- reaction Al(CH3)2Cl* → Al(CH3)2* + Cl* on Al-terminated RuAl(100) precovered with 3.1 (Cp) per nm², in-plane cell area 1.61 nm²: r²SCAN+rVV10//rev-vdW-DF2 (remark: the same calculation in rev-vdW-DF2 missed its lab check on clean surfaces' barriers; the barrier may be far too high, as the top wasn't joined to the reactant; any barrier to entering the layer is left out; no saddle, as the path falls straight to the products) energy of the highest point on the proposed path relative to the gas-phase reactant -0.48 eV
- Ga2O3 in the amorphous phase, O atom (bonded to 3 Ga; 3.72 Å from the defect) at an O vacancy (charge +2; the missing O was bonded to 3 Ga; nearest metals Ga at 1.9 Å, Ga at 1.9 Å, Ga at 2.0 Å, Ga at 3.1 Å and Ga at 3.2 Å): r2SCAN meta-GGA (remark: not checked against measurements; a learned potential made the glass; without the cell's charged background, about 0.2 eV higher per unit of positive charge; with the core hole its sign may differ) initial-state ΔBE(O 1s) vs. the O mean in the defect-free film 0.67 eV, initial-state ΔBE(O 1s) vs. the same atom without the defect 0.34 eV
- tetragonal TiPbO3, Re incorporated on the Ti sublattice: G0W0 from r²SCAN + r²SCAN relaxation energies (remark: spin-orbit coupling matters here, and is left out; less sure for a partly filled d or f shell; the host's gap is unsure; not converged with the cell's size; not checked against measurements) ε(+2/+3) − Ev 1.47 eV
- GaN, Fe-F pair (Fe_Ga–F_i), net magnetization 4 μB (q = 0), 5 μB (q = -1): DD-r²SCAN (remark: the same atoms are lower as another defect; such values missed their lab check) vertical PL energy, conduction band electron captured by the defect at q = 0 1.97 eV, E_abs for electron photoemission to the conduction band from q = -1 (vertical) 3.20 eV, vertical emission energy for radiative hole capture at charge state -1 0.49 eV, vertical valence-band-to-defect transition energy, initial charge 0 1.72 eV
- amorphous InGaZnO4 with 6.9 OH/nm², band of the bend of OH bonded to Ga and In (the 2nd highest in wavenumber of 3 such; one mode per cell) at the reacting site after the step O-H* + AlMe3 → O-AlMe2* + CH4, in-plane cell area of 1.2 nm²: rev-vdW-DF2 (remark: not checked against measurements; one small patch, and a learned potential made the glass; the product may have lower forms) integrated IR absorption intensity per cell, polarised along the surface normal 21 km/mol
- uncovered (111) face of aluminum, O atom (bonded to 3 Al of the surface) of reacted H2O2 (split into H2O (on Al) and O (on Al)), surface concentration Γ = 0.91 nm⁻²: r²SCAN ΔSCF on r²SCAN+rVV10 geometries (remark: not checked against measurements; other products may be lower) vacuum-referenced O 1s binding-energy shift ΔEb (adsorbate-free work function φ added) from O attached to H and O in gaseous H2O2 -5.77 eV, initial-state part of the O 1s shift (relative to O bonded to H and O in gaseous H2O2, after adding the adsorbate-free surface's work function) -1.31 eV, final-state (screening) part of the O 1s shift (relative to O bonded to H and O in gaseous H2O2, after adding the adsorbate-free surface's work function) -4.46 eV
- decomposition of Co(CO)* to Co* + CO* on Si-terminated CoSi2(111) pre-dosed with 16.1 Si per nm², in-plane cell area 1.12 nm²: rev-vdW-DF2 (remark: this method missed its lab check on clean surfaces' barriers; the saddle has no imaginary mode on a rigid slab; the top lies below the separated reactants or products) transition-state energy relative to that on the clean surface, both referenced to the gas phase 0.89 eV
- wet-etch step in which H3PO4 in water breaks the In-O bond of the In2O3 cluster model In(OH)F(H2O)-OIn(OH)2(H2O), microsolvated by 3 extra waters, 1 mol/L etchant, metal binds the entering ligand first: PBE0-D3(BJ)/SMD//B3LYP-D4 (remark: this method missed its lab check; includes the metal's uptake of water; the metal may hold too few waters; forms with a further bridge, which can be much lower, were left out) Gibbs free energy of association of the separated reactants into the reactant complex at 25 °C -93.4 kJ/mol, ΔG_TS1 relative to the sum of the isolated reactants (In–O bond making, T = 25 °C) -74.2 kJ/mol
- 3C-SiC, Cd incorporated on the C sublattice, in the q = +4 charge state: HSE06 (partly with r²SCAN force constants) + T-matrix (remark: not checked against measurements; the defect's scattering is probably a little low; a charged defect's resonance can depend on the cell's size; from a small supercell, whose images affect the defect strongly; rough, as an atom is too loosely held to be harmonic) lowest resonant phonon-scattering frequency, sharp or broad, from the scattering phase shifts 1.3 THz
- hydroxylated monoclinic HfO2(001), with 7.6 bridging OH per nm², reaction O-H* + (O)2Zr(NMe2)2* → (O)3Zr(NMe2)* + HNMe2 (later ligand exchange; following O-H* + Zr(NMe2)4 → O-Zr(NMe2)3* + HNMe2 and then O-H* + O-Zr(NMe2)3* → (O)2Zr(NMe2)2* + HNMe2; the grafted Zr is bonded to three O of the surface), 1.06 nm² cell: r²SCAN+rVV10 (remark: this method missed its lab check on barriers; may be largely strain) energy barrier 0.81 eV, reverse activation energy relative to the adsorbed products 1.14 eV, overall energy barrier including desorption (largest rise from any state to a subsequent one) 1.20 eV
- dissociation of adsorbed AlH(CH3)2 into adsorbed Al(CH3)2 and H on Al/Ni-terminated NiAl(110) at a preadsorbed Ni coverage of 22.4 nm⁻², in-plane cell area 0.94 nm²: harmonic transition-state theory on RPBE//rev-vdW-DF2 (remark: an adsorbed state may be short-lived) log10 of the backward rate constant in site⁻¹ s⁻¹ at 300 °C and unit coverages 9.4
- a-In–Ga–Zn–O with cation ratio In:Ga:Zn = 2:1:1, O atom (bonded to 2 In and 2 Ga; to 2 In, 2 Ga and 1 Zn without the defect; 3.79 Å from the defect) at an O vacancy with one H 2.1 Å away (charge -1; as H on metal; the missing O was bonded to 2 Ga and 1 Zn; the metals nearest to the vacant site are Ga at 1.6 Å, Zn at 1.9 Å, Ga at 1.9 Å, Ga at 2.7 Å and Zn at 3.4 Å): r2SCAN meta-GGA (remark: not checked against measurements; a learned potential made the glass; it may ionize in a larger cell; metals trap two of the electrons, and in HSE06 such forms are almost never as stable as charge +1; without the cell's charged background, about 0.2 eV higher per unit of positive charge; with the core hole its sign may differ) initial-state ΔBE(O 1s) vs. the O mean in the defect-free film 0.25 eV, initial-state ΔBE(O 1s) vs. the same atom without the defect 0.23 eV
- In2O3 in the amorphous phase, O atom (bonded to 4 In; 3.35 Å from the defect) at an O vacancy (charge +2; the missing O was bonded to 4 In; nearest metals In at 2.4 Å, In at 2.4 Å, In at 2.4 Å, In at 2.5 Å and In at 3.1 Å): r2SCAN meta-GGA (remark: not checked against measurements; a learned potential made the glass; without the cell's charged background, about 0.2 eV higher per unit of positive charge; with the core hole its sign may differ) initial-state ΔBE(O 1s) vs. the O mean in the defect-free film 0.06 eV, initial-state ΔBE(O 1s) vs. the same atom without the defect 0.12 eV
- clean GaAs(110) surface, surface Ga atom (bonded to 3 As, and to C of the adsorbate; 0.1 Å below the adsorbate-free surface's top heavy atom) beside the adsorbed product of the step AlMe3 → AlMe2* + Me*, surface concentration Γ = 0.74 nm⁻²: HSE06 ΔSCF on r²SCAN+rVV10 geometries (remark: its lab check passed, but had no case like this; its calibration, in a metal, may not carry over; the product may have lower forms) Ga 2p3/2 core-level binding energy (CLBE, from the surface's pre-adsorption vacuum level, aligned to one measured peak) 1121.49 eV
- NbB2 [P6/mmm], diffusion of interstitial Os: PBEsol on r²SCAN geometries (remark: not checked against measurements) migration energy in the (001) plane 3.74 eV, Em (3D), upper bound 4.10 eV, solution energy at the highest saddle point, relative to bulk Os 11.50 eV, E_int − E_min, with E_int for the true interstitial and E_min for the lowest-energy form, on a host site 3.27 eV, direct interstitial hopping barrier (no intermediate substitutional configuration) 0.47 eV
- Al(N(CH3)2)2* → Al(N(CH3)2)* + N(CH3)2* at the Al-terminated Ni2Al3 (10-11) surface: optB88-vdW//rev-vdW-DF2 (remark: the same calculation in rev-vdW-DF2 missed its lab check) activation energy from the adsorbed reactant 0.68 eV